Computed values

Compound  Space group  Functional  Result
Na5HfAs3  P21/c  r2SCAN  calculated Kane energy EP of the lowest direct interband transition 0.02 eV
NaBa4Sb3O  I4/mcm  r²SCAN+rVV10  calculated Kane energy EP of the lowest direct interband transition 0.08 eV; calculated blueshift of the optical absorption onset from the electronic band gap 0.35 eV
ZrCuSiAs-type LaZnAsO  -  r2SCAN  calculated Kane energy EP of the lowest direct interband transition 0.00 eV; calculated blueshift of the optical absorption onset from the electronic band gap 1.23 eV
cubic boron monophosphide  -  r2SCAN  calculated Kane energy EP of the lowest direct interband transition 12.04 eV